At the MACE-MPA-0 (machine-learned potential) level, CoAuSb4 (C2/m, #12) (remark: doubtful: it includes the strain energy of another functional's geometry) shows an E_f of 0.11 eV per atom.

According to LDA, Rb2CaH2Cl2 (P4/mmm, #123) has an E_f of -1.54 eV per atom.